Calculated properties

Within r²SCAN+rVV10, the reaction Na-O + H2O → Na-OH + H-O of one molecule with one Na-O bond in amorphous Na2Si2O5 (lowest found in a search over such bonds) (remark: barely checked against measurements; a learned potential made the glass; probably about 0.2 eV too low, to judge by coupled cluster on molecules; the search is unsure in glasses with a metal; not counting bonds whose product is barely a minimum; includes a lasting rearrangement of the glass) is found to have a saddle-point energy (isolated molecule + pristine glass taken as zero) of -0.72 eV.

Within rev-vdW-DF2//r²SCAN+rVV10, the reaction [C4H9S]* + Mo(NtBu)2(NMe2)2 → NMe2* + [C4H9S]Mo(NtBu)2(NMe2) (Mo(NtBu)2(NMe2)2 = bis(tert-butylimido)bis(dimethylamido)molybdenum) at a full inhibitor layer of butanethiol (bound by BuSH → C4H9S* + ½ H2; 5.9 per nm²), less one molecule per cell, on clean Mo(110) surface (lateral cell area: 1.54 nm²) (remark: not checked against measurements; an inhibitor lifts off the surface, over an unknown barrier; from a constrained structure, not a true saddle) is found to have a transition-state energy relative to the separated reactants of 5.74 eV.

Within r²SCAN+rVV10, the etch step (*O)2SiF2 + HF(g) + NH3(g) → (*O)SiF3 + *OH + NH3(g) (HF breaking the Si-O back bond, with NH3 as the proton's relay) on amorphous SiO2 with 4.1 F per nm² (at the Si that starts bonded to F at 1.56, F at 1.58, O at 1.60 and O at 1.61 Å, whose 1.61 Å bond breaks, 1.45 nm² cell) (remark: this method missed its lab check on barriers; a barrierless path may exist; a higher saddle may lie on the way; one patch of a glass that a learned potential made; one site of one small amorphous model; the saddle covers only a later part of the step; the surface is metastable, as it has a lower form) is found to have a transition-state energy relative to the separated reactants of -1.12 eV.

The reaction C4H10N* + H2 → BuNH2 + H* at a full inhibitor layer of butylamine (bound by BuNH2 → C4H10N* + ½ H2; 6.1 per nm²) on clean Cu(111) surface (lateral cell area: 1.48 nm²) was studied in RPBE//r²SCAN+rVV10 (remark: r2SCAN+rVV10 missed its lab check on layers' densities and losses; a higher saddle may lie on the way; an unconfirmed saddle; the saddle may be that of another motion), where its transition-state energy relative to the separated reactants equals 1.12 eV and its largest on-path barrier, referenced to a local minimum along the path equals 0.18 eV.

The reaction Hf(NMe2)4 → C8H23HfN4* + H* (by C-H scission; Hf(NMe2)4 = tetrakis(dimethylamido)hafnium) at a full inhibitor layer of bis(dimethylamino)dimethylsilane (bound by SiMe2(NMe2)2 → SiC4H12N* + C2H6N*; 1.3 per nm²), less one molecule per cell, on clean W(110) surface (lateral cell area: 1.48 nm²) was studied in r²SCAN+rVV10 (remark: not checked against measurements), where its transition-state energy relative to the separated reactants equals -2.05 eV, its surface reaction barrier starting from the adsorbed state equals 0.38 eV, its ΔE_TS = E_TS(with inhibitor) − E_TS(without inhibitor), best site on each surface equals 1.57 eV and its E(adsorbed products) − E(separated reactants) equals -2.94 eV.

Within rev-vdW-DF2//r²SCAN+rVV10, the reaction O-[C4H12NSi]* + MoOF4 → O-MoOF3* + [C4H12NSi]F at a full inhibitor layer of bis(dimethylamino)dimethylsilane (bound by SiMe2(NMe2)2 + H* → SiC4H12N* + C2H7N; 1.8 per nm²) on amorphous Al2O3 with 7.2 OH per nm² (1.11 nm² cell) (remark: not checked against measurements; from a constrained structure, not a true saddle; one patch of a glass that a learned potential made; other bonds change too; the slab has a lower form) is found to have a transition-state energy relative to the separated reactants of 0.43 eV and a surface reaction barrier starting from the adsorbed state of 1.49 eV.

The reaction [C4H9S]* + HfCl4 → Cl* + [C4H9S]HfCl3 at a full inhibitor layer of butanethiol (bound by BuSH + OH* → C4H9S* + H2O; 3.3 per nm²), less one molecule per cell, on non-crystalline HfO₂ with 6.7 surface OH groups per square nanometer (lateral cell area: 1.19 nm²) was studied in rev-vdW-DF2//r²SCAN+rVV10 (remark: not checked against measurements; from a constrained structure, not a true saddle; one patch of a glass that a learned potential made; the constraint may raise the top), where its transition-state energy relative to the separated reactants equals -0.75 eV and its surface reaction barrier starting from the adsorbed state equals 0.76 eV.

The reaction Si-CH3 + H2O → Si-OH + CH4 of one molecule with one Si-CH3 bond in hydrogenated amorphous silicon carbonitride (SiCN:H) with 39% H (modelled as Si36N22C28H54) (mean over 3 typical bonds) was studied in rev-vdW-DF2 on r²SCAN+rVV10 geometries (remark: barely checked against measurements; the glass is a bond-switching model; probably about 0.2 eV too low, to judge by coupled cluster on molecules), where its saddle-point energy (isolated molecule + pristine glass taken as zero) equals 1.83 eV and its barrier to reaction from the molecule's energetically most favourable state beside the bond equals 2.32 eV.

The reaction Ru(cymene)(chd) → Ru(cymene)* + chd* (Ru(cymene)(chd) = (1,3-cyclohexadiene)(p-cymene)ruthenium) at a full inhibitor layer of acetylacetone (enol) (bound by Hacac → C5H7O2* + ½ H2; 2.5 per nm²) on bare Ru(0001) (1.57 nm² cell) was studied in r²SCAN+rVV10 (remark: not checked against measurements; from a constrained structure, not a true saddle; its electronic state is in doubt; the inhibitors move aside, over an unknown barrier), where its transition-state energy relative to the separated reactants equals 2.79 eV, its surface reaction barrier starting from the adsorbed state equals 3.84 eV and its ΔE_TS = E_TS(with inhibitor) − E_TS(without inhibitor), best site on each surface equals 5.59 eV.

The reaction MoCl5 → MoCl5* (between the inhibitors) at a full inhibitor layer of acetic acid (bound by AcOH + OH* → C2H3O2* + H2O; 5.7 per nm²), less one molecule per cell, on wurtzite-structure (B4) CoO(0001) with 5.7 bridging OH per nm², standing in for the native oxide of cobalt (lateral cell area: 1.40 nm²) was studied in HSE06-D3(BJ)//r²SCAN+rVV10 (remark: not checked against measurements; its electronic state is in doubt; the top may be a constrained point on the way into the layer), where its transition-state energy relative to the separated reactants equals -0.30 eV and its surface reaction barrier starting from the adsorbed state equals 0.47 eV.

The reaction O-[C3H9Si]* + Ru(EtCp)2 → O-Ru(EtCp)* + [C3H9Si]EtCp (Ru(EtCp)2 = bis(ethylcyclopentadienyl)ruthenium) at a full inhibitor layer of (dimethylamino)trimethylsilane (bound by SiMe3(NMe2) + H* → SiC3H9* + C2H7N; 3.4 per nm²), less one molecule per cell, on amorphous InGaZnO4 with 6.9 OH per nm² (1.16 nm² cell) was studied in HSE06-D3(BJ)//r²SCAN+rVV10 (remark: not checked against measurements; from a constrained structure, not a true saddle; one patch of a glass that a learned potential made; the slab has a lower form), where its transition-state energy relative to the separated reactants equals 5.53 eV and its surface reaction barrier starting from the adsorbed state equals 6.33 eV.

Within r²SCAN+rVV10, the reaction Ru(EtCp)(dmpd) → Ru(EtCp)* + dmpd* (Ru(EtCp)(dmpd) = (2,4-dimethylpentadienyl)(ethylcyclopentadienyl)ruthenium) at a full inhibitor layer of acetylacetone (enol) (bound by Hacac → C5H7O2* + ½ H2; 3.4 per nm²), less one molecule per cell, on clean (100) surface of TiN (lateral cell area: 1.78 nm²) (remark: not checked against measurements; from a constrained structure, not a true saddle) is found to have a transition-state energy relative to the separated reactants of 4.39 eV and a ΔE_TS = E_TS(with inhibitor) − E_TS(without inhibitor), best site on each surface of 4.30 eV.